* Ca6La3Al2GaN3 (C2/m): DFT-HSE06 average DOS within approximately ±0.4 eV of the Fermi level 0.589 states/eV per atom, mixing energy relative to Ca2LaAlN and Ca2LaGaN in the P4/mmm structure 0.382 meV per atom
* Ca2Pd3Al4Ge (P-4m2): LAK average DOS within approximately ±0.4 eV of the Fermi level 0.429 states/eV per atom
* Ta2Ni3Zn (P6_3/mmc), vanadium on the Ta site, 1-in-12 replacement: DFT-r2SCAN average DOS within approximately ±0.4 eV of the Fermi level 0.861 states/eV per atom, spin polarisation of the electronic states near the Fermi level 10.84 %, total magnetic moment per cell 11.62 μ_B, largest on-site spin moment 2.042 μ_B
* Ta2NbN3 (P6_3/mmc), neutral B interstitial defect, 48-atom simulation cell: DFT-PBEsol average DOS within approximately ±0.4 eV of the Fermi level 0.301 states/eV per atom
* Ba3In4Ge2 (C2/m), neutral In self-interstitial, 27-atom simulation cell: DFT-PBEsol average DOS within approximately ±0.4 eV of the Fermi level 0.438 states/eV per atom
* Sc2FeCo3 (R-3m), Ni substituting for Fe, 1 in 4: DFT-HSE06 average DOS within approximately ±0.4 eV of the Fermi level 0.402 states/eV per atom, spin polarisation of the electronic states near the Fermi level -26.33 %, total magnetic moment per cell 19.54 μ_B, largest on-site spin moment 2.953 μ_B
* ordered Sn0.25Si0.75 (Pm), neutral missing Si atom (site 9 of 9), 24-atom simulation cell: DFT-r2SCAN average DOS within approximately ±0.4 eV of the Fermi level 0.158 states/eV per atom
* MgLaCu2Si2 (C2/m): DFT-PBEsol (remark: doubtful: it relaxed to a cell whose proportions differ from the given one's by over 8%) average DOS within approximately ±0.4 eV of the Fermi level 0.357 states/eV per atom